Simulation summary

- ZnO, Mn incorporated on the Zn sublattice, charge +1, spin 2, about Cs symmetry, nucleus: Mn with 4 O at 1.88 to 1.94 Å, part of the defect and with the most spin: DD-PBE0 on HSE06 geometries (remark: transition-metal guests' couplings missed their lab check; the orbital term is left out, and may be large) ⁵⁵Mn isotropic hyperfine coupling constant -123 MHz, ⁵⁵Mn anisotropic hyperfine coupling b (A∥ = a + 2b) 25.2 MHz
- Si, substitutional Mn dopant, charge -2, spin 5/2, about Td symmetry, nucleus: Mn with 4 Si at 2.43 to 2.44 Å, part of the defect and with the most spin: DD-PBE0 on HSE06 geometries (remark: transition-metal guests' couplings missed their lab check; the orbital term is left out, and may be large) ⁵⁵Mn isotropic hyperfine coupling constant -38.2 MHz, ⁵⁵Mn anisotropic hyperfine coupling b (A∥ = a + 2b) 0.00 MHz
- 4H-SiC (space group P63mc), Mn on Si's site, 4H polytype, charge +1, spin 1, on the hexagonal site of Si, about C3v symmetry, nucleus: Mn with 4 C at 1.91 to 1.92 Å, part of the defect and with the most spin: DD-PBE0 on HSE06 geometries (remark: transition-metal guests' couplings missed their lab check; may be spin-contaminated; the orbital term is left out, and may be large) ⁵⁵Mn isotropic hyperfine coupling constant -70.5 MHz, ⁵⁵Mn anisotropic hyperfine coupling b (A∥ = a + 2b) 1.06 MHz
- beta-Si<sub>3</sub>N<sub>4</sub>, Mn incorporated on the Si sublattice, charge -2, spin 5/2, about Cs symmetry, nucleus: Mn with 4 N at 1.97 to 1.99 Å, part of the defect and with the most spin: r2SCAN on HSE06 geometries (remark: transition-metal guests' couplings missed their lab check; the orbital term is left out, and may be large) ⁵⁵Mn isotropic hyperfine coupling constant -81.6 MHz, ⁵⁵Mn anisotropic hyperfine coupling b (A∥ = a + 2b) -1.32 MHz
- GaN, Mn incorporated on the Ga sublattice, charge -1, spin 5/2, about C3v symmetry, nucleus: Mn with 4 N at 2.07 to 2.08 Å, part of the defect and with the most spin: hybrid DFT (HSE06) (remark: transition-metal guests' couplings missed their lab check; the orbital term is left out, and may be large) ⁵⁵Mn isotropic hyperfine coupling constant -108 MHz, ⁵⁵Mn anisotropic hyperfine coupling b (A∥ = a + 2b) 0.18 MHz
- monoclinic HfO<sub>2</sub> (space group P2<sub>1</sub>/c), Mn incorporated on the Hf sublattice, charge +1, spin 2, about C1 symmetry, nucleus: Mn with 6 O at 1.84 to 2.07 Å, part of the defect and with the most spin: DD-PBE0 on HSE06 geometries (remark: transition-metal guests' couplings missed their lab check; the ground state is unsure; the orbital term is left out, and may be large) ⁵⁵Mn isotropic hyperfine coupling constant -96.1 MHz, ⁵⁵Mn anisotropic hyperfine coupling b (A∥ = a + 2b) 2.90 MHz